formula  symmetry  system  method  remark  result
amorphous mixed oxide of indium, gallium and zinc in the atomic proportions 4:2:3  -  In atom (bonded to 5 O; 3.96 Å from the defect) at an O vacancy (charge +2; the missing O was bonded to 1 In, 1 Ga and 1 Zn; nearest metals Zn at 2.1 Å, Ga at 2.4 Å, In at 2.5 Å, In at 3.0 Å and Zn at 3.0 Å)  r²SCAN  such values missed their lab check, which had only other elements; a learned potential made the glass  ¹¹⁵In quadrupolar coupling constant C_Q -226 MHz; quadrupolar asymmetry 0.33
gold  Fm-3m, No. 225  Au-site Ge at the (111) ISF, referenced to the corresponding site in the bulk crystal  RPBE on rescaled r2SCAN geometries (VASP)  not checked against measurements  E_site at d = 1.2 Å from the fault center (hexagonal layer) -0.040 eV; E_site at d = 3.6 Å from the fault center (cubic layer) -0.017 eV
indium gallium oxide (amorphous, 3 In per 1 Ga)  -  O atom (bonded to 3 In; 3.16 Å from the defect) at an O vacancy (charge +2; the missing O was bonded to 4 In; nearest metals In at 2.3 Å, In at 2.3 Å, In at 2.5 Å, In at 3.0 Å and In at 3.2 Å)  r²SCAN  not checked against measurements; a learned potential made the glass; includes a lasting rearrangement of the glass; without the cell's charged background, about 0.2 eV higher per unit of positive charge; with the core hole its sign may differ  initial-state contribution to the O 1s binding energy shift from the average over O atoms in the defect-free film -0.36 eV; O 1s binding energy shift in the initial-state approximation, relative to the same atom without the defect -0.14 eV
gas-phase dissociative ionization e⁻ + SnH2Et2 → SnH2Et⁺ + C2H5 + 2 e⁻  -  -  PBE0-D3(BJ)//ωB97X-D3(BJ)  not checked against measurements  thermochemical threshold at 0 K 9.61 eV
Zn(C2H5)(acac) adsorbed on Ir(111)  -  acac: acetylacetonate  rev-vdW-DF2  -  ΔE_ZPE,ads -0.02 eV; adsorbate net charge from Bader charge analysis 0.03 e; work function change upon adsorption at one adsorbate per 1.61 nm² -0.97 eV; highest adsorbate normal-mode frequency (harmonic approximation) 3047 cm-1
neutral Sr atom interacting with a neutral In atom in vacuum  -  state: lowest found, ratio: interaction energy / unscreened nuclear repulsion energy  scalar-relativistic r2SCAN  not checked against measurements  screening function at an interatomic distance of 0.7 Å 0.0246; screening function at an interatomic distance of 0.8 Å 0.0170; screening function at an interatomic distance of 0.9 Å 0.0117; screening function at an interatomic distance of 1 Å 0.00829; screening function at an interatomic distance of 1.1 Å 0.00601; screening function at an interatomic distance of 1.2 Å 0.00444
hydroxylated hexagonal La2O3(0001), with 10.0 OH per nm²  -  reaction OH* + EtSH → SEt* + H2O (surface group's replacement), 1.20 nm² cell  ωB97M-V//r2SCAN+rVV10  not checked against measurements; a barrierless path may exist; a higher saddle may lie on the way; a lower path may exist; the product isn't quite the equation's; the saddle covers only a later part of the step  activation barrier relative to an intermediate 0.03 eV; transition-state energy relative to the separated reactants -0.76 eV; barrier for the back reaction out of an intermediate 0.11 eV; energetic span of the reaction path, desorption included (largest rise from any state to a later one) 0.54 eV
zinc monoxide  P63mc, No. 186  interstitial He atom at the (11-20) PSF, shift vector 1/2[1-101], supercell charge 0  HSE06 on r2SCAN geometries  not checked against measurements  defect–fault interaction energy at the energetically preferred fault site, negative if attractive -0.727 eV
carbon  Fd-3m, No. 227  copper at a substitutional site, charge q = 0, 2S = 3  r2SCAN + T-matrix  not checked against measurements; leaves out scattering by the defect's spin or reorientation  resonant frequency of phonon–defect scattering 7.1 THz
reaction RuCp2(g) + 20 N2O(g) → Ru(s) + 10 CO2(g) + 5 H2(g) + 20 N2(g)  -  -  r2SCAN+rVV10//rev-vdW-DF2  this method missed its lab check, putting depositions too far uphill  ΔE_elec of reaction -48.06 eV; reaction free energy at 200 °C with each gas at 1 bar -59.27 eV; reaction free energy at 300 °C with each gas at 1 bar -61.26 eV; reaction free energy at 400 °C with each gas at 1 bar -63.29 eV
zinc blende GaN with Zn on 25% of the cation sites and Ti on 25% of the cation sites  -  stress-free, one quasi-random Ga24Zn12Ti12N48 cell  r2SCAN+rVV10  not checked against measurements  a-axis lattice parameter 4.535 angstrom
4H-carborundum  P63mc, No. 186  interstitial oxygen neighboring interstitial oxygen, 4H polytype, charge 0, on the C site with 4 Si at 1.88 to 1.90 Å, atom: C with 2 O at 1.40 to 1.42 Å and 2 Si at 1.85 Å, 1.4 Å from the defect  r2SCAN ΔSCF  such values missed their lab check  C 1s binding energy shift with respect to the corresponding site in the pristine bulk 3.23 eV; C 1s core-level shift with respect to the site-averaged pristine bulk value 3.21 eV; initial-state C 1s binding-energy shift with respect to the corresponding site in the pristine crystal 2.69 eV; core-hole screening component of the carbon 1s XPS chemical shift vs. the same crystallographic site in the defect-free crystal 0.54 eV
lanthanum nickel carbide La2Ni5C3  P4/mbm, No. 127  structure optimized with r2SCAN  HSE  -  a-axis ρ₀λ figure of merit in the constant-mean-free-path approximation 78.5 ×10⁻¹⁶ Ω m²; ρ₀λ product along c (constant mean free path approximation) 67.6 ×10⁻¹⁶ Ω m²; resistivity × mean free path (constant MFP, based on direction-averaged conductivity) 74.5 ×10⁻¹⁶ Ω m²
amorphous In-Ga-Zn oxide (In:Ga:Zn = 2:1:2)  -  O atom (bonded to 1 In and 2 Zn at 1.82 to 2.09 Å), defect-free, quenched sample 2  HSE06 on r2SCAN geometries  such values missed their lab check; a learned potential made the glass  electric quadrupole coupling constant C_Q of the O-17 nucleus 5.44 MHz
Pd2Si  P-62m  randomly placed Pd vacancies, 12.2 per 100 lattice sites, or 18% of the Pd sites, atoms at rest, averaged over directions  r2SCAN + Kubo-Greenwood on PBEsol geometries  not checked against measurements; part may come from the host's own distortion; a cell changed shape, which a film might not allow  residual resistivity ρ0 57.2 μΩ cm; residual electrical resistivity normalized by defect concentration 4.7 μΩ cm per % of sites
clean (101) facet of anatase-phase TiO2  -  ordered monolayer of the phosphonic acid C11H25O3P (R-PO(OH)2 → RPO3H* + H*, R = undecyl, H* on a surface anion), packing density 5.17 molecules/nm², 2 per supercell  optB88-vdW on rev-vdW-DF2 geometries  this kind of calculation missed its lab check; such changes were mostly too negative; protons moved, so the layer isn't quite the equation's product  change in work function after coating, taken as the vacuum-level step with band bending neglected -1.46 eV